## a free-standing (110) film of 11 cation layers cut from zinc blende (F-43m) ZnO, indexed on a 4.5 × 4.5 × 4.5 Å cell, bare
r²SCAN+rVV10 results
remark: not checked against measurements
σ$_{surf}$ along the 3.21 Å cell vector (tension-positive convention): -1.56 N/m
in-plane surface stress normal to the 3.21 Å lattice vector (positive = tensile): -0.19 N/m
magnitude of the surface shear stress along the 3.21 Å cell edge: 0.00 N/m